Calculated properties

amorphous HfO2 MIM capacitor with W(110) electrodes, model's only Hf atom bonded to six O and one W in the amorphous HfO2 in a stack by PBEsol on r2SCAN geometries (remark: atoms' shifts narrowly missed their lab check; one small model of the interface; the stack has a lower, rebuilt form; the shift's zero is unsure by a few tenths of an eV; the frozen core made Hf's shifts 21% too large in test molecules) => initial-state Hf 4f binding-energy shift (relative to the mean line 3 to 5.5 Å from the metal in the amorphous HfO2) -0.61 eV
TaN(001)/a-HfO2/TaN(001) MIM structure with 4.8 added oxygen atoms per nm², model's only Hf atom bonded to five O and one N in the amorphous HfO2 in a stack by PBEsol on r2SCAN geometries (remark: atoms' shifts narrowly missed their lab check; one small model of the interface; the stack has a lower, rebuilt form; the shift's zero is unsure by a few tenths of an eV; the frozen core made Hf's shifts 21% too large in test molecules) => initial-state Hf 4f binding-energy shift (relative to the mean line 3 to 5.5 Å from the metal in the amorphous HfO2) 0.19 eV
amorphous HfO2 on monolayer WS2, model's only Hf atom bonded to five O and one S in the amorphous HfO2 in a stack by PBEsol on HSE06+D3(BJ) geometries (remark: atoms' shifts narrowly missed their lab check; one small model of the interface; the frozen core made Hf's shifts 21% too large in test molecules) => initial-state Hf 4f BE shift vs. the mean BE inside a-HfO2 -0.13 eV